Computed values

orthorhombic Si2AsH4 in Fddd, No. 70 by DFT (r2SCAN) -> net spin moment 0.0 μ_B/atom
hexagonal ZnSc2Ga2O7 in P-6m2, No. 187 by DFT (r2SCAN) -> net spin moment 0.0 μ_B/atom
triclinic SrCuGaTeO6 in P-1, No. 2 by r2SCAN+U -> net spin moment 0.0 μ_B/atom
Lu2W3O12 in Ia-3d by DFT (r2SCAN) -> net spin moment 0.0 μ_B/atom
IrOsSbTeS2 in P21 by r2SCAN+rVV10 -> net spin moment 0.0 μ_B/atom
tetragonal NaSr7Ti8N16 in P4mm, No. 99 by DFT (r2SCAN) -> net spin moment 0.0 μ_B/atom
triclinic Ac5Sb4F3 in P-1, No. 2 by r2SCAN+rVV10 -> net spin moment 0.0 μ_B/atom
tetragonal Li2MgGeS4 in I-4, No. 82 by DFT (r2SCAN) -> net spin moment 0.0 μ_B/atom